| Formula | Symmetry | System | Functional | Result | experiment |
|---|---|---|---|---|---|
| ScRuGe | P6̄2m | (0001) plane strained biaxially by -2.4% | r2SCAN meta-GGA | lattice strain perpendicular to the (0001) planes 3.011 % | - |
| WNbO₄ | P4̄2₁m | - | DFT (PBEsol) | formation enthalpy -2.3 eV per atom | - |
| ScTaB₂ | Pmn2₁ | (010) plane strained biaxially by +1.5% | DFT (PBEsol) | cell parameter a 3.182 Å; b lattice parameter 6.381 Å; unit-cell edge length c 4.774 Å; volumetric mass density 8.480 g/cm^3; average nearest-neighbor distance 2.154 Å; minimum distance from Ta to its nearest neighbors 2.380 Å | - |
| HfSSe | P3m1 | - | PBE+D3(BJ) | formation enthalpy -1.5 eV per atom | - |
| β-Si3N4 | P63/m | at 1.5 GPa | DFT (PBE) | calculated E_g 4.3 eV | Si3N4 (amorphous) at ambient pressure: band gap = 5.0 eV (298 K) |
| AlH₂F | P4/mmm | - | DFT (PBEsol) | calculated E_g 1.9 eV | - |
| Hf₂Zr₃TaN₆ | P3m1 | (0001) plane strained biaxially by -1.5% | DFT-LDA | DOS within ~0.4 eV of E_F 0.299 states/eV per atom | - |
| Cd7S3Se2Te2 | Imm2 | - | PBE+D3(BJ) | electron effective mass 0.07 m0 | - |